Relaxed structures from a DFT study of the reaction Al-O + H2 → Al-H + H-O of one molecule with one Al-O bond in amorphous Al3O3N

They can include metastable forms, forms that only their symmetry keeps from distorting, and reference structures, such as a clean host or a free molecule. Many lattices were held, and may come from another functional. Learned potentials proposed many of the starting structures, and made any amorphous part.

A cell of the film after the reaction (48 Al, 2 H, 16 N and 48 O atoms), relaxed in r2SCAN+rVV10:
114
Lattice="10.7766 0.1565 -0.1228 0.1554 10.5228 -0.1041 -0.1265 -0.1055 10.3936" pbc="T T T"
O 0.708 7.304 -0.031
Al 1.223 9.183 -0.03
O 10.621 2.156 0.223
O 1.808 0.241 0.569
N 9.721 4.844 0.551
Al 3.39 4.571 0.655
N 5.882 1.491 0.846
Al 10.268 6.604 0.779
N 2.132 3.185 0.915
Al 7.661 0.85 0.987
Al 0.375 3.583 1.058
O 8.934 7.679 1.056
Al 7.225 8.27 1.077
O 4.774 9.225 1.128
O 10.369 10.105 1.112
Al 5.676 3.292 1.419
N 3.15 6.312 1.471
Al 10.352 1.248 1.764
Al 4.581 7.472 1.757
O 1.873 8.712 1.821
O 8.686 1.999 1.888
Al 5.036 0.323 2.029
N 7.717 9.856 1.991
Al 8.846 3.936 2.095
O 7.052 4.063 2.116
N 6.365 7.047 2.15
Al 9.428 9.054 2.066
Al 2.29 10.357 2.242
O 3.483 1.052 2.361
O 4.287 3.76 2.351
O 0.295 6.35 2.47
Al 2.897 2.718 2.606
O 10.535 3.5 2.632
Al 1.872 7.13 2.551
O 0.826 0.858 3.078
Al 6.92 5.545 3.067
O 8.701 5.398 3.298
O 4.412 8.141 3.452
O 9.726 8.303 3.633
O 5.836 0.795 3.667
Al 7.401 10.272 3.73
Al 9.993 6.507 3.844
Al 6.036 7.701 3.893
O 2.757 10.085 4.116
N 2.1 2.859 4.282
O 2.021 7.402 4.303
Al 0.377 3.564 4.409
O 8.747 0.153 4.699
Al 1.754 0.999 4.707
N 6.153 6.027 4.704
Al 3.31 8.574 4.744
O 0.417 5.297 4.809
N 7.048 8.842 4.856
Al 8.99 8.876 5.175
Al 5.653 1.429 5.333
O 3.336 5.213 5.43
Al 1.829 6.121 5.493
O 9.156 6.97 5.63
O 4.932 3.002 5.695
N 10.161 3.024 5.723
Al 9.011 1.5 5.825
Al 3.168 3.417 5.757
O 0.505 0.689 5.916
O 7.251 2.097 5.865
Al 7.506 6.348 5.91
Al 4.752 6.127 6.014
O 4.895 0.104 6.181
N 4.154 7.894 6.27
O 2.744 1.658 6.418
O 7.822 4.701 6.4
Al 5.922 9.009 6.526
O 10.181 9.007 6.535
Al 6.363 3.682 6.616
Al 1.002 2.256 6.865
Al 9.389 4.114 6.918
O 1.803 3.869 6.997
N 1.399 6.815 7.147
O 6.657 7.314 7.122
Al 10.255 7.191 7.235
O 2.314 9.768 7.164
Al 0.568 10.175 7.249
O 9.39 0.773 7.436
O 5.242 5.037 7.354
O 7.463 9.736 7.374
Al 3.583 0.385 7.489
Al 2.732 8.092 7.6
N 10.162 5.413 7.964
Al 1.262 5.166 8.073
Al 9.128 9.639 8.129
H 6.51 2.233 8.248
H 6.691 3.383 8.167
O 4.916 9.707 8.304
O 5.902 1.422 8.471
O 0.719 1.684 8.518
O 8.969 3.185 8.487
O 9.064 7.852 8.452
Al 7.386 7.415 8.732
Al 6.646 10.3 8.82
Al 9.676 1.632 9.018
O 0.063 9.71 8.96
O 3.318 1.399 9.086
Al 5.538 5.239 9.128
Al 8.915 4.79 9.263
O 7.347 5.675 9.251
N 2.771 8.34 9.433
O 2.282 5.142 9.504
O 8.185 0.501 9.69
Al 4.813 2.064 9.695
Al 4.657 8.547 9.696
O 4.829 6.722 9.788
N 6.647 8.691 9.805
Al 1.773 1.606 10.03
N 4.875 3.852 10.183
Al 2.355 6.769 10.194

A cell of the film after the reaction (48 Al, 2 H, 16 N and 48 O atoms), relaxed in r2SCAN+rVV10:
114
Lattice="10.8523 -0.1464 0.0521 -0.1467 10.4098 0.0056 0.0527 0.005 10.5906" pbc="T T T"
O 4.181 1.074 0.023
N 0.297 4.307 0.137
O 9.129 2.378 0.385
Al 2.49 0.496 0.494
O 5.565 9.556 0.646
N 0.743 1.107 0.662
Al 1.987 4.656 0.71
N 4.766 6.615 0.889
Al 3.128 7.55 0.863
Al 10.001 10.228 1.004
Al 0.579 7.225 1.112
N 9.827 6.144 1.331
O 7.682 8.08 1.343
O 4.989 3.403 1.635
N 2.93 9.339 1.645
O 7.12 1.745 1.734
N 2.015 6.263 1.831
N -0.109 8.823 1.814
H 2.864 1.486 1.851
Al 6.14 7.389 1.86
Al 4.916 5.17 2.049
Al 10.235 4.438 2.118
Al 8.863 2.177 2.191
O 2.169 3.588 2.215
Al 9.176 7.627 2.17
Al 4.669 9.844 2.227
Al 1.21 1.999 2.261
H 3.09 3.283 2.322
O 9.209 0.361 2.424
O 8.505 3.935 2.438
O 10.533 2.666 2.584
O 6.517 5.811 2.559
Al 5.879 2.296 2.827
Al 1.433 9.455 2.869
O 5.52 8.49 3.115
O 1.297 0.743 3.425
O 5.222 0.733 3.404
O 3.849 5.133 3.475
Al 7.481 4.764 3.578
O 0.277 4.927 3.645
Al 2.013 5.493 3.588
O 8.591 8.082 3.814
Al 8.658 9.857 3.872
N 6.177 3.531 4.211
O 7.66 0.568 4.593
O 8.804 5.398 4.602
N 1.549 9.07 4.662
Al 4.481 4.098 4.777
Al 5.626 7.972 4.8
O 8.685 2.899 5
Al 10.052 4.093 5.005
Al 0.816 0.429 5.084
O 3.358 2.847 5.05
O 6.686 6.637 5.092
O 9.827 10.169 5.13
Al 5.913 0.421 5.222
Al 8.561 6.992 5.294
O 3.999 7.834 5.341
N 1.929 6.036 5.423
O 0.094 2.146 5.5
Al 9.151 1.282 5.575
Al 1.03 7.671 5.715
Al 7.112 3.123 5.808
Al 3.015 9.269 5.799
O 4.159 0.326 5.894
O 6.202 9.203 5.902
O 10.156 7.505 6.092
O 4.715 5.145 6.157
Al 3.133 1.859 6.444
Al 3.538 6.475 6.439
O 6.309 1.689 6.45
O 1.786 0.627 6.667
Al 6.324 5.867 6.71
N 10.409 4.343 6.863
Al 1.351 4.998 6.859
N 7.27 4.328 7.14
O 8.109 6.731 7.081
Al 0.018 2.664 7.225
N 2.095 8.36 7.228
O 9.048 1.465 7.302
O 1.877 3.298 7.339
O 5.373 7.157 7.562
Al 8.955 5.193 7.696
Al 6.461 8.727 7.698
O 8.206 9.217 7.744
Al 9.5 7.931 7.759
O 4.131 2.432 7.901
N 2.704 5.708 8.041
Al 5.664 1.509 8.076
Al 1.409 9.908 8.063
O 10.574 9.346 8.341
Al 3.246 3.968 8.424
O 5.47 10.161 8.443
Al 9.393 0.164 8.478
O 0.048 1.78 8.748
Al 2.427 7.382 8.742
O 10.007 6.511 8.774
Al 6.908 4.052 8.931
O 5.5 5.025 9.282
O 8.506 4.632 9.413
O 6.701 7.918 9.421
O 2.506 10.169 9.408
Al 5.312 6.774 9.539
N 6.39 2.385 9.564
O 3.93 8.025 9.598
Al 4.34 9.827 9.795
O 3.245 3.763 10.22
Al 9.877 5.42 10.207
N 8.674 -0.049 10.253
O 1.61 7.474 10.269
Al 10.838 2.373 10.375
Al 7.69 1.561 10.612
Al 4.767 2.752 10.567
Al 7.255 9.091 10.571

A cell of the film with the gas or its products, at a minimum along the reaction's path (48 Al, 2 H, 16 N and 48 O atoms), relaxed in r2SCAN+rVV10:
114
Lattice="10.8304 -0.0225 -0.1457 -0.0193 10.6242 0.0151 -0.1452 0.0149 10.4436" pbc="T T T"
Al 6.603 0.958 -0.054
Al 8.267 7.076 0.014
O 9.42 3.284 0.058
Al 2.16 8.997 0.083
Al 9.069 10.263 0.108
O 3.708 8.096 0.346
Al 1.402 1.147 0.444
Al 0.521 5.837 0.425
O 7.485 5.35 0.5
O 9.311 8.517 0.466
O 6.813 2.617 0.617
O 1.049 7.476 0.586
O 5.395 10.493 0.647
Al 5.902 6.079 0.757
N 6.61 7.804 0.803
O 8.127 0.553 1.29
Al 3.846 0.722 1.329
N 4.319 5.559 1.512
O 4.594 2.308 1.628
Al 10.785 8.474 1.579
O 1.444 9.539 1.65
Al 9.78 3.625 1.82
O 2.134 1.509 2.04
O 0.107 5.032 1.953
Al 3.961 3.869 2.177
Al 6.483 2.719 2.447
Al 6.813 8.009 2.625
O 9.998 9.728 2.676
O 3.94 10.125 2.711
Al 8.489 -0.006 2.875
O 10.685 2.57 2.932
O 10.711 7.266 2.898
N 8.247 3.557 2.977
O 2.403 4.096 3.009
Al 2.458 9.142 3.036
Al 4.072 6.444 3.13
O 7.965 6.731 3.123
Al 1.114 5.927 3.228
O 5.386 3.853 3.347
Al 1.595 2.558 3.373
N 2.495 7.309 3.368
N 7.055 9.593 3.494
O 5.449 7.443 3.566
O 6.287 1.394 3.719
H 3.659 1.517 3.78
Al 5.346 10.376 3.77
H 4.151 2.076 3.86
Al 7.925 5.097 3.991
Al 9.426 7.206 4.045
O 9.317 0.78 4.332
Al 9.33 2.591 4.311
O 1.567 9.929 4.359
Al 10.584 10.022 4.401
N 4.076 5.73 4.895
O 9.373 5.656 4.874
O 1.106 5.719 5.034
Al 5.128 4.271 5.06
N 9.316 8.698 5.081
O 2.048 2.125 5.199
O 6.653 5.292 5.206
Al 2.579 6.707 5.201
Al 7.622 9.382 5.239
O 10.481 3.336 5.432
Al 5.616 6.79 5.351
N 4.374 10.419 5.408
Al 6.542 1.707 5.487
O 7.906 2.823 5.62
Al 3.662 1.486 5.868
O 6.366 8.328 5.92
Al 2.403 9.793 6.01
Al 10.675 5.101 6.09
N 5.056 2.719 6.161
N 7.072 0.161 6.389
Al 0.915 2.644 6.538
N 2.708 8.022 6.491
O 0.57 9.865 6.525
Al 10.086 8.612 6.685
Al 5.526 9.721 6.755
O 5.237 6.501 7.119
N 10.666 6.959 7.217
O 2.9 0.593 7.262
Al 8.126 3.458 7.255
O 1.185 4.166 7.441
O 9.329 4.695 7.399
Al 8.146 0.355 7.842
O 0.285 1.585 7.775
Al 4.035 7.596 7.797
O 9.413 9.763 7.838
Al 1.471 7.617 7.88
Al 5.137 3 8.106
O 8.659 2.041 8.206
Al 9.358 6.212 8.246
N 6.739 4.026 8.402
Al 6.258 5.838 8.351
N 4.777 9.217 8.437
Al 0.259 10.516 8.364
O 7.72 6.856 8.633
O 3.641 3.569 8.7
O 2.757 6.791 8.71
Al 3.844 0.273 8.785
O 5.31 1.389 8.876
O 1.247 9.081 8.876
Al 1.998 3.891 9.022
Al 10.2 2.202 9.244
O 7.523 10.544 9.439
O 5.042 6.162 9.594
N 10.484 0.489 9.984
O 1.016 2.74 9.982
O 9.66 6.062 9.955
Al 7.576 3.803 10.135
N 2.737 0.228 10.248
O 1.875 5.147 10.284
Al 3.31 6.295 10.351
Al 5.164 8.869 10.353

A cell of the film after the reaction (48 Al, 2 H, 16 N and 48 O atoms), relaxed in r2SCAN+rVV10:
114
Lattice="10.8304 -0.0225 -0.1457 -0.0193 10.6242 0.0151 -0.1452 0.0149 10.4436" pbc="T T T"
H 4.103 2.769 0.011
Al 8.236 7.08 0.034
Al 5.275 8.869 -0.04
Al 6.602 0.97 0.057
O 9.398 3.28 0.139
Al 2.137 8.981 0.176
O 3.686 8.064 0.342
Al 9.038 10.294 0.253
O 9.264 8.511 0.443
Al 0.533 5.845 0.456
Al 1.398 1.088 0.572
O 7.468 5.37 0.556
O 1.033 7.466 0.687
O 5.363 10.51 0.72
O 6.711 2.686 0.757
Al 5.881 6.104 0.791
N 6.585 7.82 0.842
O 4.078 2.526 0.972
O 8.04 0.656 1.336
Al 3.815 0.654 1.489
N 4.307 5.574 1.533
Al 10.668 8.483 1.585
O 1.3 9.549 1.699
Al 9.881 3.655 1.862
O 0.149 5.077 2.006
Al 3.921 3.877 2.113
O 2.164 1.367 2.204
Al 6.819 2.847 2.57
O 3.811 9.735 2.623
O 9.752 9.775 2.612
Al 6.771 8.041 2.669
H 4.752 1.187 2.915
Al 8.222 0.213 3.008
O 10.745 2.576 2.969
N 8.408 3.721 3.036
O 10.669 7.346 2.973
O 2.452 4.011 3.051
Al 4.03 6.438 3.14
Al 2.285 9.042 3.08
O 5.336 3.611 3.239
O 7.969 6.816 3.207
Al 1.046 5.996 3.295
N 2.442 7.247 3.421
Al 1.651 2.507 3.451
O 5.434 7.38 3.591
N 6.891 9.632 3.55
O 6.932 1.52 3.735
Al 5.098 10.313 3.677
Al 7.988 5.192 4.052
Al 9.408 7.287 4.14
Al 10.453 10.048 4.252
O 9.371 0.841 4.376
Al 9.398 2.642 4.379
O 1.419 9.863 4.408
N 4.062 5.652 4.883
Al 5.103 4.18 4.959
O 9.371 5.746 4.994
O 6.609 5.223 5.125
O 1.089 5.706 5.082
N 9.28 8.79 5.132
O 2.123 2.098 5.236
Al 2.585 6.65 5.246
Al 7.534 9.377 5.271
Al 5.584 6.73 5.36
N 4.292 10.402 5.376
Al 6.689 1.717 5.504
O 10.566 3.362 5.485
O 8.011 2.868 5.724
Al 3.702 1.454 5.908
O 6.3 8.301 5.95
Al 2.365 9.778 6.032
N 5.115 2.676 6.137
Al 10.699 5.117 6.168
N 7.039 0.151 6.449
N 2.743 8.003 6.5
Al 0.968 2.619 6.604
Al 10.102 8.665 6.718
O 0.659 9.818 6.722
Al 5.463 9.722 6.76
O 5.233 6.436 7.133
N 10.667 6.984 7.244
O 2.961 0.62 7.328
Al 8.182 3.448 7.364
O 1.258 4.137 7.506
O 9.386 4.685 7.492
Al 4.05 7.568 7.824
Al 8.118 0.326 7.927
O 0.32 1.582 7.865
Al 1.479 7.658 7.902
O 9.41 9.777 7.892
Al 5.169 2.964 8.109
O 8.668 2.012 8.295
Al 9.377 6.233 8.292
Al 6.26 5.814 8.381
N 6.751 4.004 8.464
N 4.766 9.211 8.47
Al 0.264 10.492 8.47
O 2.749 6.758 8.704
O 7.716 6.834 8.659
O 3.676 3.479 8.837
Al 3.837 0.26 8.874
O 5.322 1.39 8.959
O 1.227 9.037 8.997
Al 2.003 3.844 9.101
Al 10.211 2.176 9.332
O 7.508 10.543 9.534
O 5.04 6.147 9.614
O 9.658 6.059 10.005
N 10.464 0.482 10.085
O 1.02 2.718 10.107
Al 7.553 3.81 10.221
N 2.72 0.18 10.34
O 1.879 5.139 10.316
Al 3.303 6.296 10.355

A cell of the film with the gas or its products, at a minimum along the reaction's path (48 Al, 2 H, 16 N and 48 O atoms), relaxed in r2SCAN+rVV10:
114
Lattice="10.8304 -0.0225 -0.1457 -0.0193 10.6242 0.0151 -0.1452 0.0149 10.4436" pbc="T T T"
Al 6.577 0.957 -0.027
Al 8.274 7.075 0.02
O 9.374 3.291 0.068
Al 2.13 9.019 0.108
Al 9.053 10.286 0.098
Al 1.373 1.182 0.439
O 7.384 5.329 0.416
Al 0.525 5.824 0.406
O 3.681 8.124 0.378
O 9.318 8.551 0.416
O 6.752 2.619 0.636
O 1.033 7.46 0.639
O 5.36 10.506 0.678
Al 5.86 6.1 0.761
N 6.604 7.81 0.85
O 8.096 0.565 1.286
Al 3.796 0.745 1.375
H 9.284 6.297 1.413
N 4.284 5.584 1.531
Al 10.743 8.477 1.594
O 1.395 9.549 1.665
O 4.562 2.308 1.754
Al 9.757 3.628 1.823
H 8.68 6.489 1.808
O 0.1 5.039 1.949
O 2.107 1.521 2.036
Al 3.951 3.897 2.237
Al 6.43 2.739 2.47
Al 6.735 8.041 2.682
O 9.944 9.731 2.677
O 3.887 10.141 2.734
Al 8.445 0.005 2.872
O 10.671 2.573 2.925
N 8.228 3.586 2.988
O 2.386 4.106 3.033
O 10.641 7.286 2.955
Al 4.021 6.473 3.147
Al 2.41 9.162 3.053
Al 1.065 5.966 3.241
O 7.831 6.778 3.338
Al 1.588 2.564 3.368
O 5.405 3.933 3.368
N 2.441 7.331 3.386
N 7.002 9.637 3.513
O 5.353 7.514 3.609
O 6.217 1.432 3.746
Al 5.289 10.422 3.782
Al 7.865 5.074 4.084
Al 9.379 7.211 4.14
O 9.279 0.797 4.325
Al 9.322 2.603 4.304
O 1.511 9.943 4.375
Al 10.533 10.033 4.393
O 9.348 5.634 4.912
N 4.036 5.749 4.911
O 1.076 5.732 5.042
Al 5.081 4.289 5.085
N 9.274 8.737 5.113
O 2.099 2.134 5.16
Al 2.543 6.728 5.221
O 6.605 5.294 5.301
Al 7.576 9.414 5.253
O 10.497 3.322 5.419
Al 5.572 6.812 5.382
N 4.327 10.448 5.414
Al 6.517 1.74 5.494
O 7.891 2.853 5.612
Al 3.653 1.496 5.902
O 6.328 8.355 5.942
Al 2.368 9.815 6.019
Al 10.675 5.085 6.098
N 5.029 2.733 6.17
N 7.029 0.194 6.401
Al 0.935 2.64 6.524
N 2.688 8.046 6.508
O 0.554 9.88 6.562
Al 10.056 8.647 6.709
Al 5.486 9.746 6.771
O 5.201 6.523 7.146
N 10.64 6.987 7.205
O 2.871 0.623 7.286
Al 8.098 3.479 7.254
O 1.193 4.172 7.421
O 9.33 4.686 7.399
O 0.271 1.61 7.77
Al 4.006 7.614 7.834
Al 8.108 0.38 7.851
Al 1.436 7.656 7.887
O 9.384 9.802 7.853
Al 5.119 3.005 8.11
O 8.63 2.062 8.206
Al 9.335 6.221 8.218
N 6.707 4.033 8.393
Al 6.23 5.854 8.376
Al 0.234 10.544 8.379
N 4.747 9.241 8.461
O 7.705 6.866 8.635
O 3.628 3.576 8.707
O 2.707 6.832 8.738
Al 3.819 0.291 8.812
O 5.286 1.4 8.894
O 1.202 9.099 8.912
Al 1.988 3.905 9.015
Al 10.171 2.234 9.238
O 7.491 10.561 9.446
O 4.995 6.231 9.6
O 9.681 6.038 9.902
N 10.457 0.53 9.984
O 0.984 2.776 9.977
Al 7.524 3.779 10.125
N 2.709 0.252 10.27
O 1.879 5.147 10.283
Al 3.273 6.329 10.375
Al 5.144 8.882 10.383

A cell of the film after the reaction (48 Al, 2 H, 16 N and 48 O atoms), relaxed in r2SCAN+rVV10:
114
Lattice="10.8304 -0.0225 -0.1457 -0.0193 10.6242 0.0151 -0.1452 0.0149 10.4436" pbc="T T T"
Al 6.596 0.975 -0.038
O 9.4 3.274 0.042
Al 8.26 7.167 -0.037
Al 2.148 9.008 0.071
Al 9.074 10.307 0.089
Al 1.394 1.164 0.4
Al 0.503 5.833 0.431
O 3.703 8.114 0.352
O 9.348 8.567 0.371
O 6.777 2.636 0.637
O 7.495 5.377 0.564
O 1.045 7.469 0.587
O 5.381 10.526 0.668
Al 5.887 6.118 0.781
N 6.606 7.836 0.787
O 8.117 0.547 1.294
Al 3.82 0.757 1.358
N 4.31 5.595 1.542
Al 10.763 8.478 1.568
O 1.426 9.543 1.627
O 4.597 2.32 1.77
Al 9.801 3.552 1.809
O 0.111 4.981 1.947
O 2.149 1.52 1.99
H 7.893 5.72 2.188
Al 4.007 3.917 2.262
Al 6.454 2.704 2.482
Al 6.869 8.111 2.613
H 8.508 8.107 2.619
O 10.047 9.791 2.65
O 3.904 10.149 2.721
O 10.744 2.497 2.902
O 10.644 7.212 2.853
Al 8.465 10.577 2.886
N 8.288 3.399 2.989
O 2.427 4.095 3.038
Al 2.43 9.169 3.021
O 7.716 6.112 3.079
Al 4.096 6.517 3.145
Al 1.09 5.94 3.224
Al 1.654 2.537 3.345
O 5.47 3.946 3.399
N 2.478 7.338 3.363
N 6.957 9.704 3.527
O 5.531 7.453 3.582
O 6.157 1.467 3.787
Al 5.273 10.459 3.798
Al 9.218 7.145 3.867
Al 9.435 2.496 4.239
Al 7.88 4.727 4.303
O 1.547 9.94 4.35
O 9.299 0.729 4.374
Al 10.564 9.963 4.396
O 9.31 5.658 4.886
N 4.067 5.791 4.901
O 1.091 5.734 5.023
N 9.238 8.633 5.027
O 2.116 2.14 5.149
Al 5.075 4.313 5.111
Al 2.553 6.743 5.195
Al 7.589 9.441 5.232
O 10.49 3.329 5.389
O 6.609 5.289 5.415
Al 5.616 6.825 5.389
N 4.312 10.454 5.425
Al 6.516 1.783 5.5
O 7.858 2.989 5.57
Al 3.655 1.506 5.916
O 6.346 8.381 5.949
Al 2.375 9.816 5.994
Al 10.656 5.131 6.065
N 5.025 2.756 6.199
N 7.037 0.232 6.386
Al 0.936 2.655 6.5
N 2.672 8.051 6.493
O 0.515 9.835 6.486
Al 10.02 8.573 6.634
Al 5.501 9.772 6.76
O 5.19 6.563 7.151
N 10.646 6.955 7.215
O 2.852 0.627 7.282
Al 8.096 3.498 7.275
O 1.196 4.171 7.407
O 9.342 4.685 7.407
O 0.271 1.585 7.714
Al 8.126 0.372 7.828
Al 3.991 7.659 7.799
O 9.368 9.757 7.788
Al 1.438 7.638 7.881
O 8.652 2.057 8.148
Al 5.126 3.026 8.139
Al 9.351 6.205 8.25
Al 6.223 5.86 8.345
Al 0.217 10.513 8.315
N 6.73 4.051 8.44
N 4.756 9.262 8.442
O 7.705 6.857 8.62
O 3.634 3.599 8.721
O 2.737 6.836 8.726
Al 3.822 0.304 8.792
O 5.293 1.414 8.893
O 1.219 9.105 8.869
Al 1.987 3.917 9.004
Al 10.193 2.221 9.187
O 7.517 10.586 9.433
O 5.034 6.14 9.62
N 10.472 0.52 9.932
O 0.998 2.758 9.938
O 9.635 6.076 9.965
Al 7.558 3.824 10.171
N 2.737 0.241 10.252
O 1.859 5.16 10.271
Al 3.296 6.306 10.361
Al 5.141 8.909 10.364

A cell of the film after the reaction (48 Al, 2 H, 16 N and 48 O atoms), relaxed in r2SCAN+rVV10:
114
Lattice="10.8304 -0.0225 -0.1457 -0.0193 10.6242 0.0151 -0.1452 0.0149 10.4436" pbc="T T T"
Al 6.588 1.001 -0.026
Al 8.249 7.062 0.034
O 9.414 3.301 0.053
Al 2.184 9.006 0.109
Al 0.484 5.877 0.332
O 9.297 8.582 0.349
Al 9.096 10.389 0.28
Al 1.412 1.185 0.438
O 3.722 8.11 0.377
O 6.755 2.682 0.608
O 7.505 5.351 0.587
O 1.046 7.5 0.571
O 5.389 10.513 0.656
Al 5.903 6.073 0.797
N 6.599 7.812 0.833
O 8.03 0.667 1.344
Al 3.826 0.733 1.374
N 4.305 5.564 1.538
Al 10.766 8.506 1.502
O 1.433 9.555 1.659
O 4.596 2.284 1.753
Al 9.781 3.673 1.811
O 0.09 5.093 1.892
O 2.13 1.512 2.041
Al 3.983 3.878 2.229
Al 6.486 2.743 2.458
O 9.913 9.841 2.504
Al 6.776 8.022 2.648
O 3.919 10.128 2.733
O 10.684 7.337 2.843
Al 8.38 0.068 2.916
O 10.701 2.62 2.918
N 8.255 3.584 2.977
O 2.407 4.106 2.997
Al 4.05 6.454 3.142
O 7.938 6.753 3.13
Al 2.434 9.159 3.054
Al 1.091 5.984 3.183
Al 1.61 2.579 3.358
O 5.429 3.899 3.362
N 2.479 7.335 3.371
N 7.017 9.599 3.526
O 5.423 7.447 3.587
O 6.312 1.409 3.724
Al 5.324 10.419 3.777
Al 7.912 5.119 4
Al 9.418 7.224 4.003
Al 10.532 10.063 4.246
O 9.316 0.829 4.294
Al 9.34 2.641 4.298
O 1.504 9.956 4.367
O 9.39 5.683 4.837
N 4.056 5.73 4.906
O 1.097 5.728 4.979
N 9.364 8.774 4.961
Al 5.128 4.284 5.069
O 2.109 2.142 5.157
O 6.652 5.315 5.232
Al 2.56 6.716 5.203
Al 7.623 9.339 5.261
O 10.493 3.354 5.432
Al 5.588 6.797 5.368
N 4.38 10.497 5.404
Al 6.546 1.723 5.488
O 7.904 2.846 5.614
Al 3.667 1.509 5.902
O 6.297 8.359 5.915
Al 2.335 9.816 6.026
Al 10.702 5.149 6.105
N 5.064 2.733 6.168
N 7.104 0.166 6.399
Al 0.934 2.655 6.511
N 2.756 8.064 6.467
Al 10.034 8.448 6.607
O 0.54 9.805 6.623
Al 5.516 9.762 6.751
H 8.571 7.68 7.028
O 5.221 6.499 7.134
Al 8.122 3.536 7.23
O 2.878 0.601 7.279
O 9.28 4.803 7.343
N 0.002 6.91 7.327
O 1.207 4.157 7.421
O 0.295 1.583 7.748
Al 4.06 7.643 7.782
Al 8.106 0.472 7.87
Al 1.525 7.659 7.872
O 9.41 9.739 7.911
Al 5.148 3.007 8.111
Al 9.243 6.402 8.087
O 8.697 2.11 8.168
N 6.733 4.027 8.409
Al 6.2 5.818 8.383
N 4.796 9.251 8.448
Al 0.367 10.532 8.358
O 3.642 3.543 8.703
O 2.809 6.851 8.719
H 9.115 9.196 8.675
Al 3.854 0.287 8.804
O 7.577 6.833 8.768
O 5.334 1.39 8.869
O 1.278 9.091 8.917
Al 2.007 3.916 9.004
Al 10.214 2.237 9.228
O 7.616 0.005 9.474
O 5.021 6.102 9.645
O 9.642 6.151 9.836
N 10.489 0.524 9.98
O 1.024 2.765 9.964
Al 7.573 3.845 10.143
O 1.861 5.186 10.24
N 2.744 0.253 10.262
Al 3.315 6.304 10.361
Al 5.169 8.881 10.377

A cell of the film with the gas or its products, at a minimum along the reaction's path (48 Al, 2 H, 16 N and 48 O atoms), relaxed in r2SCAN+rVV10:
114
Lattice="10.8523 -0.1464 0.0521 -0.1467 10.4098 0.0056 0.0527 0.005 10.5906" pbc="T T T"
O 4.095 1.061 0.236
N 0.265 4.331 0.18
Al 2.431 0.394 0.447
O 9.123 2.348 0.378
H 6.051 9.931 0.496
N 0.903 1.27 0.833
Al 1.993 4.556 0.808
N 4.725 6.596 0.832
O 5.252 9.366 0.782
Al 3.082 7.513 0.865
Al 10.322 -0.124 1.122
Al 0.566 7.223 1.155
O 7.711 8.227 1.164
N 9.785 6.197 1.327
O 5.124 3.453 1.598
O 7.121 1.636 1.73
Al 6.111 7.553 1.663
N 2.83 9.356 1.68
N 2.004 6.251 1.814
N -0.085 8.836 1.893
Al 4.953 5.21 2.031
Al 10.182 4.486 2.137
Al 9.12 7.701 2.113
Al 8.808 2.201 2.177
O 2.15 3.629 2.322
O 8.427 3.967 2.381
Al 4.517 9.838 2.381
O 9.275 0.409 2.461
Al 1.15 2.206 2.464
O 6.548 5.964 2.474
O 10.419 2.713 2.702
Al 5.899 2.316 2.801
Al 1.411 9.468 2.912
O 5.518 8.511 3.109
O 1.486 0.823 3.443
O 5.195 0.769 3.422
Al 7.436 4.859 3.515
O 3.924 5.201 3.473
Al 2.048 5.326 3.506
O 0.233 4.988 3.654
O 8.533 8.11 3.776
Al 8.678 9.88 3.865
N 6.205 3.563 4.188
O 7.682 0.57 4.61
O 8.776 5.397 4.579
Al 4.495 4.116 4.742
N 1.567 9.096 4.681
Al 5.667 7.962 4.773
O 8.718 2.901 5.046
Al 10.037 4.138 5.009
Al 0.879 0.457 5.086
O 3.402 2.85 5.054
O 6.682 6.599 5.074
O 9.878 10.187 5.096
Al 5.955 0.419 5.247
Al 8.553 6.994 5.251
O 4.04 7.847 5.324
N 1.962 5.998 5.383
O 0.154 2.141 5.516
Al 9.204 1.294 5.59
Al 1.056 7.63 5.653
Al 7.127 3.149 5.786
Al 3.058 9.266 5.784
O 4.213 0.312 5.892
O 6.283 9.171 5.932
O 10.164 7.499 6.031
O 4.708 5.13 6.163
Al 3.541 6.492 6.43
O 6.357 1.697 6.463
Al 3.176 1.898 6.46
O 1.863 0.635 6.657
Al 6.304 5.848 6.693
Al 1.404 4.983 6.842
N 10.435 4.356 6.878
N 7.284 4.343 7.143
O 8.118 6.784 7.052
Al 0.119 2.693 7.23
N 2.149 8.309 7.195
O 9.137 1.407 7.325
O 1.943 3.302 7.328
O 5.345 7.133 7.552
Al 8.948 5.207 7.697
Al 9.534 7.927 7.707
Al 6.38 8.687 7.732
O 4.166 2.421 7.925
N 2.711 5.708 8.044
Al 1.485 9.86 7.968
Al 5.688 1.497 8.081
O 8.168 9.152 8.136
O 10.643 9.347 8.103
O 5.348 10.139 8.408
Al 9.692 0.268 8.549
Al 3.392 4.03 8.463
Al 2.36 7.342 8.748
O 0.159 1.811 8.782
O 9.991 6.542 8.778
Al 6.883 4.026 8.933
O 5.374 4.948 9.166
O 8.458 4.688 9.424
O 2.485 10.18 9.38
Al 5.221 6.719 9.522
O 6.584 7.886 9.476
N 6.403 2.347 9.582
O 3.858 8.001 9.571
Al 4.265 9.766 9.769
Al 7.838 8.98 10.073
H 6.912 -0.043 10.218
O 3.242 3.725 10.245
Al 9.861 5.435 10.22
N 9.215 -0.094 10.289
O 1.54 7.544 10.274
Al 10.863 2.402 10.428
Al 7.741 1.379 10.598
Al 4.767 2.729 10.613
